First-principles data

GaN, layered hexagonal, buckling suppressed by constraint, cation-site dopants Zn (8.33%) and Nb (4.17%), relaxed lattice parameters and positions (zero stress), one Ga₄₂Zn₄Nb₂N₄₈ SQS, no configurational averaging | LDA (remark: not checked against measurements) | E − Ewz 407.1 meV per formula unit
La-doped zinc-blende AlN (8.33% of cations replaced), relaxed lattice parameters and positions (zero stress), one Al₄₄La₄N₄₈ SQS, no configurational averaging | HSE06 on r²SCAN+rVV10 geometries (remark: not checked against measurements) | E − Ewz 58.1 meV per formula unit
rocksalt-structured AlN with substitutional Er at a cation fraction of 4.17%, relaxed lattice parameters and positions (zero stress), one Al₄₆Er₂N₄₈ SQS, no configurational averaging | HSE06 on r²SCAN+rVV10 geometries (remark: the same calculation in r2SCAN+rVV10 missed its lab check) | E − Ewz 321.6 meV per formula unit
rock salt GaN with Gd on 8.33% of the cation sites, stress-free, one quasi-random Ga44Gd4N48 cell | r²SCAN+rVV10 (remark: this method missed its lab check) | E − Ewz 765.9 meV per formula unit
zinc blende Ga0.75Sc0.25N with Gd on 4.17% of the cation sites, stress-free, one quasi-random Ga34Sc12Gd2N48 cell | r²SCAN+rVV10 (remark: not checked against measurements) | E − Ewz 64.3 meV per formula unit
rock salt AlN with Mg on 12.5% of the cation sites and Hf on 12.5% of the cation sites, stress-free, one quasi-random Al36Mg6Hf6N48 cell | r2SCAN (remark: the same calculation in r2SCAN+rVV10 missed its lab check) | E − Ewz 197.7 meV per formula unit
layered hexagonal phase of AlN with a scandium cation fraction of 25%, constrained to stay flat, relaxed lattice parameters and positions (zero stress), one Al₃₆Sc₁₂N₄₈ SQS, no configurational averaging | r²SCAN+rVV10 (remark: not checked against measurements) | E − Ewz 111.6 meV per formula unit
zinc blende AlN with compensating vacancies on 4.17% of the cation sites and compensating vacancies on 4.17% of the N sites, stress-free, Al46N46 cell | r²SCAN+rVV10 (remark: not checked against measurements) | E − Ewz 83.3 meV per formula unit